Computed values

formula, space group, system, theory, remark, result
GaSe (gallium selenide), -, "neutral gallium-on-selenium antisite (Ga_Se) in a sheet, 32-atom simulation cell", DFT (r2SCAN), -, M_tot per cell 1 Bohr magnetons; largest atomic spin magnetic moment 0.124 Bohr magnetons
cubic Ag2O, -, "substitutional nitrogen impurity at the oxygen site (N_O), substituted fraction x = 1/8", LAK, doubtful: it includes the strain energy of another functional's geometry, energy of substitution 3.68 eV
AlAs (aluminum arsenide), -, "thin film exposing the (110) face, thickness ~10 Å, N replacing the outermost As atoms", DFT (PBE), -, avg. NN distance r_NN 2.175 Å; thickness excluding van der Waals radii 6.691 Å; minimum distance d_min from a substitution site to any atom in the rest of the slab 1.865 Å
ordered InTe0.5Se0.25S0.25, "Pm, #6", -, DFT (LDA), doubtful: it includes the strain energy of another functional's geometry, mixing energy relative to In4Se3S and In4Te3S in the Pm structure -1.111 meV atom⁻¹
intermetallic MnFeNi2, "Pmmm, #47", "(110) slab, 8.3 Å thick film", DFT (PBE), -, magnetic moment per atom 1.98 Bohr magnetons per atom
ordered Cd0.5Zn0.5S, "P3m1, #156", "(11-20) slab, 7.9 Å thick film", PET-MAD-S 1.6+D3(BJ) (machine-learned potential), -, surface energy γ 0.52 J m-2
roquesite (CuInS2), -, "substitutional lead impurity at the indium site (Pb_In), substituted fraction x = 1/8", DFT (PBE), -, cell parameter a 5.603 Å; length of lattice vector c 11.31 Å; average nearest-neighbor distance at the 4-coordinate dopant site 2.729 Å; relative change in volume per atom 1.616 %
InAl2Sb3, P3m1, "(11-20) surface, 4.4 Å film", DFT (r2SCAN), -, avg. NN distance r_NN 2.654 Å; film thickness measured between the outermost atomic centers 3.086 Å; shortest interatomic distance 2.618 Å
ordered Zn0.5Hg0.5S0.5Te0.375Se0.125, "P3m1, #156", -, MACE-MPA-0 (machine-learned potential), -, cell volume per atom 27.6 Å^3/atom
HfZr3O8, Amm2, "Nb substituting for Zr (site 1 of 2), 1 in 6", DFT (PBE), -, energy of substitution 3.28 eV
BiSbSeTe2, R3m, "sheet, 3 layers", PBE+D3(BJ), doubtful: the gap is so narrow that the bands may be inverted, electron effective mass m* 0.08 m_0
intermetallic NiAgIn, "P3m1, #156", -, DFT (PBEsol), -, DOS near E_F (about ±0.2 eV) 0.487 states/eV per atom; G_VRH 24.80 GPa; Hill Young's modulus E_H 69.88 GPa; elastic stiffness constant C11 197.1 GPa; elastic stiffness constant C12 110.8 GPa; elastic stiffness constant C13 87.15 GPa
B27 TiSi, -, "(100) slab, 9.7 Å thick film", DFT (PBEsol), -, E_vac − E_F 3.02 eV
ZrSnS4 (zirconium tin sulfide), "Imma, #74", "(110) slab, 5.1 Å thick film", DFT (LDA), -, avg. NN distance r_NN 2.423 Å; film thickness measured between the outermost atomic centers 3.052 Å; shortest interatomic distance 2.399 Å
ordered In0.4Ga0.6P0.2As0.8, "R3m, #160", "(11-20) slab, 8.2 Å thick film", HSE06+D3(BJ), -, calculated band-gap energy 1.77 eV
RuCoNi2Si8 (ruthenium cobalt nickel silicide), "P4/mmm, #123", "neutral native cobalt interstitial (Co_i), 24-atom simulation cell", DFT (PBE), -, DOS near E_F (about ±0.4 eV) 0.305 states/eV per atom